First-principles data

## Co2P2O7 [P21/c], neutral O vacancy (site 3 of 4), 44-atom cell
HSE06 results
remark: not the ground state
computed widest gap near the Fermi level: 3.894 eV
computed gap between filled and empty levels: 3.894 eV
net spin moment of the cell: 24 μB
largest spin moment on one atom: 2.729 μB

## AuAg4In7 [Amm2], neutral indium monovacancy (6-fold site), simulation box of 24 atoms
PBEsol results
density of states within about 0.4 eV of the Fermi level: 0.373 states/eV per atom

## Fe3Al [Fm-3m], V substituting for Fe (next to 4 Al and 4 Fe), 1 in 24
PBEsol results
remark: doubtful
substitution energy: 0.16 eV

## K4CdBr6 [R-3c], neutral bromine monovacancy, simulation box of 44 atoms
r2SCAN+D3(BJ)-ATM results
computed widest gap near the Fermi level: 2.475 eV
computed gap between filled and empty levels: 0.851 eV